When Sr₂ZnGeN (P2₁/m) is calculated with r2SCAN, the first-neighbor distance r(Zn–N) is 1.90 Å, the first-neighbor distance r(Zn–Ge) is 2.49 Å and the first-neighbor distance r(Sr–N) is 2.55 Å.
We ran r2SCAN on La₂Pd₃InGe₄ (P4̄m2) and found that its first-neighbor distance r(Pd–Ge) is 2.46 Å, its first-neighbor distance r(In–Ge) is 2.71 Å and its first-neighbor distance r(La–Ge) is 3.31 Å.
When Fr₂ThF₇ (C2/c) is calculated with r2SCAN, the F–F nearest-neighbor distance is 2.24 Å, the first-neighbor distance r(Th–F) is 2.25 Å and the first-neighbor distance r(Fr–F) is 3.03 Å.
When Sr₂AsH (P2₁/c) is calculated with r²SCAN+rVV10, the first-neighbor distance r(Sr–H) is 2.50 Å and the first-neighbor distance r(Sr–As) is 3.12 Å.
We ran r²SCAN+rVV10 on Rb₂YbCuCl₆ (Fm3̄m) and found that its first-neighbor distance r(Cu–Cl) is 2.47 Å, its first-neighbor distance r(Yb–Cl) is 2.61 Å and its first-neighbor distance r(Rb–Cl) is 3.59 Å.
We ran r2SCAN on Tm₂O₂Se (P3̄m1) and found that its first-neighbor distance r(Tm–O) is 2.23 Å and its first-neighbor distance r(Tm–Se) is 2.92 Å.
When CaZrPt₂As₂ (P6₃/mmc) is calculated with r2SCAN, the first-neighbor distance r(Pt–As) is 2.49 Å, the first-neighbor distance r(Zr–Pt) is 2.84 Å and the first-neighbor distance r(Ca–As) is 3.05 Å.
We ran r2SCAN on Mn₂NiAuN (P4/mmm) and found that its first-neighbor distance r(Ni–N) is 1.91 Å, its first-neighbor distance r(Mn–N) is 2.01 Å and its first-neighbor distance r(Mn–Au) is 2.77 Å.
We ran r²SCAN+rVV10 on C14H22 (P21/c) and found that its first-neighbor distance r(C–H) is 1.08 Å and its C–C nearest-neighbor distance is 1.39 Å.
When Y₆NiSi₂S₁₄ (P3) is calculated with r2SCAN, the first-neighbor distance r(Si–S) is 2.10 Å, the first-neighbor distance r(Ni–S) is 2.49 Å and the first-neighbor distance r(Y–S) is 2.69 Å.
When Tl4GeSiSe6 (P1) is calculated with r²SCAN+rVV10, the first-neighbor distance r(Si–Se) is 2.23 Å, the first-neighbor distance r(Ge–Se) is 2.31 Å and the first-neighbor distance r(Tl–Se) is 3.06 Å.
We ran r2SCAN on ZrNiZnIn (F4̄3m) and found that its first-neighbor distance r(Ni–In) is 2.77 Å, its first-neighbor distance r(Zr–Ni) is 2.77 Å and its first-neighbor distance r(Zr–Zn) is 2.77 Å.